[PBEsol ΔSCF on r2SCAN+rVV10 geometries] amorphous HfO2 with 6.7 F per nm², C atom (bonded to 3 H and C; one of 2 alike) of intact adsorbed ZnEt2, coverage 0.84 per nm² (remark: its lab check passed, but had no case like this; one small patch, and a learned potential made the glass; the surface is metastable, as it has a lower form; a bond of the surface opens): C 1s BE (vs. E_vac of the adsorbate-free surface, one-point calibration to experiment) = 289.97 eV
[HSE06 ΔSCF on r2SCAN+rVV10 geometries] bare alpha-Al₂O₃ (1-102), C atom (in C5H7O2; bonded to H and 2 C) of reacted acetylacetone (enol) (split into C5H7O2 (on Al) and H (on O)), 0.82 nm⁻² coverage (remark: other products may be lower): C 1s BE (vs. E_vac of the adsorbate-free surface, one-point calibration to experiment) = 289.59 eV
[PBEsol ΔSCF on r2SCAN+rVV10 geometries] dried amorphous SiO₂ surface with strained, exposed Si and a free OH density of 1.4 nm⁻², C atom (bonded to 2 H, C and Al; one of 3 alike) of intact adsorbed AlEt3, 0.69 nm⁻² coverage (remark: its lab check passed, but had no case like this; one small patch, and a learned potential made the glass; the surface is metastable, as it has a lower form; at best metastable, as a reacted form is lower): C 1s BE (vs. E_vac of the adsorbate-free surface, one-point calibration to experiment) = 288.31 eV
[HSE06 ΔSCF on r2SCAN+rVV10 geometries] bare Si(100) slab with p(2×2) dimer buckling, C atom (bonded to 2 H, N and C; C-N 1.50 Å, C-C 1.52 Å; one of 2 alike) of intact adsorbed Hf(NEtMe)4, 0.42 nm⁻² coverage (remark: its lab check passed, but had no case like this): C 1s BE (vs. E_vac of the adsorbate-free surface, one-point calibration to experiment) = 290.93 eV
[HSE06 ΔSCF on r2SCAN+rVV10 geometries] bare β-Si₃N₄ (10-10) surface, C atom (bonded to 3 H and C) of intact adsorbed EtSH, 0.76 nm⁻² coverage (remark: its lab check passed, but had no case like this): C 1s BE (vs. E_vac of the adsorbate-free surface, one-point calibration to experiment) = 291.14 eV
[r2SCAN ΔSCF on r2SCAN+rVV10 geometries] clean AlN(10-10) surface, C atom (in C2H5; bonded to 3 H and C) of the adsorbed product of the step ZnEt2 → ZnEt* + Et*, 1.08 nm⁻² coverage (remark: its lab check passed, but had no case like this; the product may have lower forms): C 1s BE (vs. E_vac of the adsorbate-free surface, one-point calibration to experiment) = 289.53 eV
[PBEsol ΔSCF on r2SCAN+rVV10 geometries] Ru(0001) with 1 ML of H in fcc sites, C atom (bonded to 3 F, and to Ru of the surface) of intact adsorbed CF3, 0.99 nm⁻² coverage (remark: its lab check passed, but had no case like this; at best metastable, as a reacted form is lower): E_B(C 1s) (E_F = 0, calibrated to one experimental line) = 289.34 eV